DFT results

bare m-HfO$_{2}$(001) surface, ordered monolayer of the carboxylic acid C11H5F17O2 (R-COOH → RCOO* + H*, R = 1H,1H,2H,2H-perfluorodecyl, H* on a surface anion)
functional: optB88-vdW on rev-vdW-DF2 geometries
remark: this kind of calculation missed its lab check; at one density or more, includes a rearrangement of the surface
coverage Γ of lowest E per molecule (tested at 1.9, 2.53 and 3.79): 1.90 molecules/nm²